PET-OMat-S (machine-learned potential) gives Li2TlGaTe4 in I-4, No. 82 an elastic constant C44 of 15.67 GPa, a Poisson's ratio (Voigt–Reuss–Hill average) of 0.298, a polycrystalline longitudinal sound velocity of 2.797 km s⁻¹, a transverse wave speed c_T in a polycrystalline solid of 1.500 km s⁻¹ and a Θ_D (elastic) of 155.3 K.
PET-OMAD-S (machine-learned potential) gives LaRuSn3 in I4mm, No. 107 an elastic constant C44 of 8.38 GPa, a Poisson's ratio (Voigt–Reuss–Hill average) of 0.409, a polycrystalline longitudinal sound velocity of 3.545 km s⁻¹, a transverse wave speed c_T in a polycrystalline solid of 1.391 km s⁻¹ and a Θ_D (elastic) of 161.6 K.
SevenNet-0 (machine-learned potential) gives BaBe2PAs in I4mm, No. 107 (remark: doubtful: it relaxed to a cell whose proportions differ from the given one's by over 8%) an elastic constant C44 of 32.89 GPa, a Poisson's ratio (Voigt–Reuss–Hill average) of 0.288, a polycrystalline longitudinal sound velocity of 4.720 km s⁻¹, a transverse wave speed c_T in a polycrystalline solid of 2.575 km s⁻¹ and a Θ_D (elastic) of 321.4 K.
PET-OMat-S+D3(BJ) (machine-learned potential) gives InGa4Sb5 in I-4m2, No. 119 an elastic constant C44 of 34.51 GPa, a Poisson's ratio (Voigt–Reuss–Hill average) of 0.271, a Vickers hardness (empirical model) of 3.913 GPa, a polycrystalline longitudinal sound velocity of 3.854 km s⁻¹, a transverse wave speed c_T in a polycrystalline solid of 2.161 km s⁻¹ and a Θ_D (elastic) of 230.4 K.
MACE-MPA-0+D3(BJ) (machine-learned potential) predicts that LuGaAl2S6 in R3m has an elastic constant C44 of 24.12 GPa, a Poisson's ratio (Voigt–Reuss–Hill average) of 0.292, a polycrystalline longitudinal sound velocity of 5.031 km s⁻¹, a transverse wave speed c_T in a polycrystalline solid of 2.725 km s⁻¹ and a Θ_D (elastic) of 331.3 K.
GGA-PBEsol gives TaNbRu3Co3 in P4mm, No. 99 an elastic constant C44 of 184.1 GPa, a Poisson's ratio (Voigt–Reuss–Hill average) of 0.293, a polycrystalline longitudinal sound velocity of 6.184 km s⁻¹, a transverse wave speed c_T in a polycrystalline solid of 3.345 km s⁻¹ and a Θ_D (elastic) of 472.9 K.
PET-OMAD-S (machine-learned potential) predicts that Ba2AgO2I in R-3m has an elastic constant C44 of 12.01 GPa, a Poisson's ratio (Voigt–Reuss–Hill average) of 0.345, a polycrystalline longitudinal sound velocity of 3.325 km s⁻¹, a transverse wave speed c_T in a polycrystalline solid of 1.617 km s⁻¹ and a Θ_D (elastic) of 178.0 K.
PET-MAD-S 1.6 (machine-learned potential) predicts that GaAlSb2 in I-42d, No. 122 has an elastic constant C44 of 35.46 GPa, a highest Γ-point phonon frequency of the simulation cell of 313.1 1/cm, a Poisson's ratio (Voigt–Reuss–Hill average) of 0.272, a Vickers hardness (empirical model) of 4.063 GPa, a polycrystalline longitudinal sound velocity of 4.215 km s⁻¹ and a transverse wave speed c_T in a polycrystalline solid of 2.360 km s⁻¹. When Al0.5Ga0.5Sb (alloy, F-43m) is measured, the Knoop hardness is 335 kgf/mm² (polycrystal).
PET-MAD-S 1.6 (machine-learned potential) predicts that MgZnIn4O8 in R3m, No. 160 has an elastic constant C44 of 52.53 GPa, a Poisson's ratio (Voigt–Reuss–Hill average) of 0.330, a polycrystalline longitudinal sound velocity of 6.074 km s⁻¹, a transverse wave speed c_T in a polycrystalline solid of 3.057 km s⁻¹ and a Θ_D (elastic) of 438.6 K.
GGA-PBEsol gives Cs2HgPbCl6 in Fm-3m, No. 225 an elastic constant C44 of 6.47 GPa, a Poisson's ratio (Voigt–Reuss–Hill average) of 0.362, a polycrystalline longitudinal sound velocity of 3.020 km s⁻¹, a transverse wave speed c_T in a polycrystalline solid of 1.405 km s⁻¹ and a Θ_D (elastic) of 148.2 K.
MACE-MPA-0 (machine-learned potential) predicts that Sr3LaFe4C4 in I4mm, No. 107 has an elastic constant C44 of 17.66 GPa and a Poisson's ratio (Voigt–Reuss–Hill average) of 0.261.
r²SCAN gives HgHfI6 in R-3 an elastic constant C44 of 2.68 GPa.
PET-MAD-S 1.6 (machine-learned potential) predicts that CdGa2SnAs4 in I-42m, No. 121 has an elastic constant C44 of 40.21 GPa, a Poisson's ratio (Voigt–Reuss–Hill average) of 0.276, a polycrystalline longitudinal sound velocity of 4.241 km s⁻¹, a transverse wave speed c_T in a polycrystalline solid of 2.358 km s⁻¹ and a Θ_D (elastic) of 265.5 K.
PET-OMat-S (machine-learned potential) gives SrMgZnGa2 in I-4m2, No. 119 an elastic constant C44 of 33.74 GPa, a Poisson's ratio (Voigt–Reuss–Hill average) of 0.255, a polycrystalline longitudinal sound velocity of 3.979 km s⁻¹, a transverse wave speed c_T in a polycrystalline solid of 2.280 km s⁻¹ and a Θ_D (elastic) of 266.9 K.
Stillinger-Weber (force field) gives Cd6Zn2Se5Te3 in P3m1, No. 156 an elastic constant C44 of 22.66 GPa, a Poisson's ratio (Voigt–Reuss–Hill average) of 0.290, a polycrystalline longitudinal sound velocity of 3.820 km s⁻¹, a transverse wave speed c_T in a polycrystalline solid of 2.077 km s⁻¹ and a Θ_D (elastic) of 225.8 K.
PET-OMat-S (machine-learned potential) gives Cd2HgZnS4 in R3m, No. 160 an elastic constant C44 of 16.77 GPa, a Poisson's ratio (Voigt–Reuss–Hill average) of 0.343, a polycrystalline longitudinal sound velocity of 3.924 km s⁻¹, a transverse wave speed c_T in a polycrystalline solid of 1.919 km s⁻¹ and a Θ_D (elastic) of 220.1 K.
GGA-PBEsol gives CaSn2 in P-3m1, No. 164 an elastic constant C44 of 26.01 GPa, a Poisson's ratio (Voigt–Reuss–Hill average) of 0.314, a polycrystalline longitudinal sound velocity of 3.448 km s⁻¹, a transverse wave speed c_T in a polycrystalline solid of 1.794 km s⁻¹ and a Θ_D (elastic) of 193.8 K.
PET-MAD-S 1.6 (machine-learned potential) gives SrPb2Te3 in P-3m1, No. 164 an elastic constant C44 of 34.50 GPa, a Poisson's ratio (Voigt–Reuss–Hill average) of 0.264, a polycrystalline longitudinal sound velocity of 3.138 km s⁻¹, a transverse wave speed c_T in a polycrystalline solid of 1.778 km s⁻¹ and a Θ_D (elastic) of 178.5 K.
r²SCAN predicts that ScPdAs in F-43m, No. 216 has an elastic constant C44 of 59.67 GPa, a Poisson's ratio (Voigt–Reuss–Hill average) of 0.340, a polycrystalline longitudinal sound velocity of 5.138 km s⁻¹, a transverse wave speed c_T in a polycrystalline solid of 2.530 km s⁻¹ and a Θ_D (elastic) of 317.2 K.
PET-OMAD-S (machine-learned potential) predicts that InAl2P2N in P3m1, No. 156 has an elastic constant C44 of 34.36 GPa, a Poisson's ratio (Voigt–Reuss–Hill average) of 0.304, a Vickers hardness (empirical model) of 6.351 GPa, a polycrystalline longitudinal sound velocity of 6.395 km s⁻¹, a transverse wave speed c_T in a polycrystalline solid of 3.395 km s⁻¹ and a Θ_D (elastic) of 426.6 K.
GGA-PBEsol predicts that Hg2Zn2SSe3 in R3m, No. 160 has an elastic constant C44 of 17.45 GPa, a Poisson's ratio (Voigt–Reuss–Hill average) of 0.350, a polycrystalline longitudinal sound velocity of 3.517 km s⁻¹, a transverse wave speed c_T in a polycrystalline solid of 1.690 km s⁻¹ and a Θ_D (elastic) of 194.5 K.
GGA-PBEsol predicts that MgYPdGa in F-43m, No. 216 has an elastic constant C44 of 38.80 GPa, an unscreened plasma energy averaged over polarisation directions of 5.462 eV, a bulk resistivity × MFP, directional mean of 11.01 10⁻¹⁶ Ω m², a Poisson's ratio (Voigt–Reuss–Hill average) of 0.348, a polycrystalline longitudinal sound velocity of 4.380 km s⁻¹ and a transverse wave speed c_T in a polycrystalline solid of 2.115 km s⁻¹.
SevenNet-l3i5 (machine-learned potential) gives Ni2InAuSn2 in P-4m2, No. 115 an elastic constant C44 of 17.18 GPa, a Poisson's ratio (Voigt–Reuss–Hill average) of 0.398, a polycrystalline longitudinal sound velocity of 3.563 km s⁻¹, a transverse wave speed c_T in a polycrystalline solid of 1.464 km s⁻¹ and a Θ_D (elastic) of 183.5 K.
PET-MAD-S 1.6 (machine-learned potential) gives W2VSi2C5 in P3m1, No. 156 an elastic constant C44 of 65.58 GPa, a Poisson's ratio (Voigt–Reuss–Hill average) of 0.323, a polycrystalline longitudinal sound velocity of 6.747 km s⁻¹, a transverse wave speed c_T in a polycrystalline solid of 3.453 km s⁻¹ and a Θ_D (elastic) of 511.2 K.
EAM (force field) predicts that WNi2 in P6/mmm, No. 191 has an elastic constant C44 of 41.38 GPa, a Poisson's ratio (Voigt–Reuss–Hill average) of 0.334, a polycrystalline longitudinal sound velocity of 4.507 km s⁻¹, a transverse wave speed c_T in a polycrystalline solid of 2.251 km s⁻¹ and a Θ_D (elastic) of 319.8 K.
GGA-PBEsol gives In5P2As3 in I-4m2, No. 119 an elastic constant C44 of 37.72 GPa, a Poisson's ratio (Voigt–Reuss–Hill average) of 0.294, a Vickers hardness (empirical model) of 4.291 GPa, a polycrystalline longitudinal sound velocity of 4.296 km s⁻¹, a transverse wave speed c_T in a polycrystalline solid of 2.319 km s⁻¹ and a Θ_D (elastic) of 256.7 K.
PET-OMAD-S (machine-learned potential) gives TiZn2Sb in P4/mmm an elastic constant C44 of 46.16 GPa, a Poisson's ratio (Voigt–Reuss–Hill average) of 0.303, a polycrystalline longitudinal sound velocity of 4.591 km s⁻¹, a transverse wave speed c_T in a polycrystalline solid of 2.442 km s⁻¹ and a Θ_D (elastic) of 317.8 K.
LDA predicts that CaInSnH in P3m1, No. 156 has an elastic constant C44 of 27.27 GPa, a Poisson's ratio (Voigt–Reuss–Hill average) of 0.253, a polycrystalline longitudinal sound velocity of 3.929 km s⁻¹, a transverse wave speed c_T in a polycrystalline solid of 2.259 km s⁻¹ and a Θ_D (elastic) of 269.7 K.
SevenNet-0 (machine-learned potential) predicts that Sc2BiO2 in I4/mmm has an elastic constant C44 of 12.47 GPa, a Poisson's ratio (Voigt–Reuss–Hill average) of 0.347, a polycrystalline longitudinal sound velocity of 3.918 km s⁻¹, a transverse wave speed c_T in a polycrystalline solid of 1.897 km s⁻¹ and a Θ_D (elastic) of 242.4 K.
GGA-PBEsol predicts that ZrAg2In in F-43m, No. 216 has an elastic constant C44 of 60.84 GPa, an unscreened plasma energy averaged over polarisation directions of 4.340 eV, a bulk resistivity × MFP, directional mean of 14.21 10⁻¹⁶ Ω m² and a Poisson's ratio (Voigt–Reuss–Hill average) of 0.381.
PET-OMAD-S (machine-learned potential) predicts that MgAuCu2 in I-4m2, No. 119 has an elastic constant C44 of 62.44 GPa and a Poisson's ratio (Voigt–Reuss–Hill average) of 0.355.
GGA-PBEsol gives In5P2As2Sb in R3m, No. 160 an elastic constant C44 of 22.86 GPa, a Poisson's ratio (Voigt–Reuss–Hill average) of 0.301, a Vickers hardness (empirical model) of 3.870 GPa, a polycrystalline longitudinal sound velocity of 4.105 km s⁻¹, a transverse wave speed c_T in a polycrystalline solid of 2.192 km s⁻¹ and a Θ_D (elastic) of 239.3 K.